Simulation summary

| crystal | symmetry | functional | ρλ figure of merit along the worst transport axis [×10⁻¹⁶ Ω m²] |
|---|---|---|---|
| Sr2PdSi3 | Fmmm | r2SCAN meta-GGA | 63.7 |